First-principles data

| Crystal | Space group | Case | Method | Result |
|---|---|---|---|---|
| lead silicide PbSi5 | #12 | biaxially strained by -1.2% in the (001) plane | r²SCAN | longest distance from Pb to its first shell of neighbours 2.644 Å; strain normal to the (001) plane 0.625 % |
| calcium zirconium lead oxide CaZrPbO5 | #2 | [100] axis strained uniaxially by +2.4% | r²SCAN | longest distance from Pb to its first shell of neighbours 2.468 Å; mean transverse strain -0.765 % |
| lead cadmium selenide Pb3CdSe4 | #12 | biaxially strained by -1.5% in the (010) plane | r²SCAN | longest distance from Pb to its first shell of neighbours 3.156 Å; strain normal to the (010) plane 1.443 % |
| dilead trioxide | #14 | external pressure of 12 GPa | r²SCAN | longest distance from Pb to its first shell of neighbours 2.803 Å; change in volume -10.07 % |